Simulation summary

Compound & Symmetry & Case & Functional & Remark & Result & experimental value \\
\hline
triclinic Hf2SnSiO8 & P-1, #2 & - & PBEsol & - & atomic volume 11.2 Å3/atom & - \\
LiNbO3-type ZnSnO3 & R3c, #161 & - & PBEsol & doubtful & ε(0) 16.1 & - \\
trigonal PbSi3C4 & P3m1, #156 & - & PBEsol & - & electron band mass 0.34 m_0 & - \\
monoclinic GeSn2N4 & P2_1/m, #11 & - & r2SCAN & doubtful & reciprocal of the direction-averaged inverse hole effective mass 5.126 m_0 & - \\
hexagonal TaNbN2 & P-6m2, #187 & (11-20)-oriented surface, thickness t = 7.3 Å & LDA & - & WF 4.48 eV & - \\
K2WO4 & P-1 & V substituting for W, 1 in 4 & LAK & - & theoretical maximum gap around the Fermi energy 4.174 eV; theoretical HOMO-LUMO gap 0.294 eV & - \\
trigonal TiNbAlC & P-3m1, #164 & (10-10)-oriented surface, thickness t = 10.6 Å & PET-OMat-S (machine-learned potential) & - & surface energy per unit area 2.55 J/m2 & - \\
tetragonal MgMnGe & P4/nmm, #129 & (001)-oriented surface, thickness t = 12.9 Å & PBEsol & - & electronic density of states near the Fermi level (within about 0.2 eV) 0.553 states/eV per atom; largest on-site spin moment 2.061 μB & - \\
tetragonal Cd2ZnS2Se & I-4m2, #119 & (100)-oriented surface, thickness t = 4.1 Å & PBE0@PBE & - & E_vac − E_CBM 2.99 eV & - \\
CaC2-type SrC2 & - & (110)-oriented surface, thickness t = 8.7 Å & PBEsol & - & E_vac − E_CBM 2.94 eV & - \\
KAgSb2S4 & C2 & (100) surface, 10.2 Å film & PBE+D3 & - & ionisation energy 4.95 eV & - \\
Co2Cu & I4/mmm & - & PBE & - & electronic density of states near the Fermi level (within about 0.4 eV) 0.984 states/eV per atom; spin polarization near EF -62.85 %; largest on-site spin moment 1.645 μB & - \\
4H-SnS2 & P63mc & sheet, 4 layers & PBE+D3(BJ) & doubtful & ionisation energy 6.61 eV & SnS2 (P-3m1): ionisation energy = 6.44 eV (single crystal, 300 K, slight surface contamination, possible band bending, XPS) \\
monoclinic Si4C3Ge & Cm, #8 & - & PET-OMAD-S (machine-learned potential) & - & atomic volume 12.6 Å3/atom & - \\
rhombohedral TlSbTe2 & R-3m, #166 & - & HSE06 & - & theoretical band gap Eg 0.40 eV & - \\
6R-CaGe2 & R-3m, #166 & - & PBEsol & - & cell length a 3.990 Å; unit-cell edge length c 29.91 Å; ρ 4.479 g cm⁻³; avg. NN distance rNN 2.686 Å; minimum distance between any two atoms 2.521 Å & a = 3.949, c = 30.72 Å (C12) \\
orthorhombic KPbBr3 & Amm2, #38 & - & PBEsol & - & ρ 4.313 g cm⁻³; avg. NN distance rNN 3.053 Å; cell length a 5.842 Å; b 11.32 Å; unit-cell edge length c 11.32 Å; average distance d_avg from K to the 8 nearest atoms 3.697 Å & - \\
orthorhombic Sn2GeSiO8 & Cmm2, #35 & Sn-site Bi (site 2 of 2), site fraction 1/4 & TASK & doubtful: the moment doesn't fit the electron count, so bands are partly filled on this k-mesh & net spin magnetization integrated over the cell 0.500 μB; largest on-site spin moment 0.115 μB & - \\
Cu2O & Pn-3m & neutral O interstitial, 24-atom cell & PBE & - & maximum host-atom displacement Δr_max 0.393 Å & - \\
rhombohedral Sr2NF & R-3m, #166 & - & PBE & - & atomic volume 19.4 Å3/atom & - \\
orthorhombic Ge2SnSiO8 & Pmmm, #47 & - & SevenNet-0 (machine-learned potential) & - & Hill-averaged shear modulus GH 116.8 GPa; Hill-averaged Young's modulus 297.6 GPa; highest Γ-point phonon frequency of the simulation cell 856.7 cm⁻¹; formation energy referenced to the Pmmm phases of GeSiO4 and GeSnO4 28.16 meV atom⁻¹ & - \\
cubic Si4Sn3Ge & P-43m, #215 & - & PBE & - & ρ 4.255 g cm⁻³; avg. NN distance rNN 2.530 Å; cell length a 5.955 Å; average distance d_avg from Ge to the 4 nearest atoms 2.480 Å; average distance d_avg from Sn to the 4 nearest atoms 2.613 Å & - \\
Hf2Au & I4/mmm & (001) surface, 5.8 Å film & LDA & - & electronic density of states near the Fermi level (within about 0.2 eV) 1.958 states/eV per atom & - \\
orthorhombic FeNiB & Fmmm, #69 & - & PBEsol & - & cell length a 4.138 Å; b 6.958 Å; unit-cell edge length c 7.138 Å; ρ 8.101 g cm⁻³; avg. NN distance rNN 2.107 Å; minimum distance between any two atoms 2.069 Å & - \\
orthorhombic KNaTe & Pnma, #62 & (001)-oriented surface, thickness t = 9.4 Å & PET-OMat-S (machine-learned potential) & - & surface energy per unit area 0.25 J/m2 & - \\
rhombohedral PbSiGe2 & R3m, #160 & (11-20)-oriented surface, thickness t = 6.2 Å & PBE & - & WF 4.62 eV & - \\
rhombohedral In2GaAlO6 & R3, #146 & - & PBEsol & - & elastic modulus C33 245.2 GPa; elastic modulus C44 77.21 GPa; highest Γ-point phonon frequency of the simulation cell 652.8 cm⁻¹; formation energy referenced to the R3 phases of Ga3AlO6 and In3AlO6 7.328 meV atom⁻¹; Voigt-Reuss-Hill Poisson ratio ν_VRH 0.291; longitudinal sound speed in the polycrystalline material 6.681 km s⁻¹ & - \\
monoclinic SiGe5N8 & Pm, #6 & neutral interstitial H atom, 28-atom simulation cell, with respect to the elemental phases & PET-OMat-S (machine-learned potential) & - & formation energy E_f 0.64 eV & - \\
orthorhombic SiGe & Iba2, #45 & neutral Ge antisite on the Si site, 32-site supercell, μ_Si at the Si-rich limit & PBEsol & - & formation energy E_f -0.30 eV & - \\
trigonal Cd6S3TeSe2 & P31m, #157 & - & PET-OMat-S (machine-learned potential) & - & bulk elastic modulus 46 GPa & - \\
rhombohedral Sn2GeSi & R3m, #160 & Ge-site Sb, 25% Sb substitution & PBEsol & - & electronic density of states near the Fermi level (within about 0.4 eV) 0.261 states/eV per atom & - \\
Pt2Si3C3Sn2 & P3m1 & B substituting for C (next to 1 Si), 1 in 12 & PBEsol & - & electronic density of states near the Fermi level (within about 0.4 eV) 0.242 states/eV per atom & - \\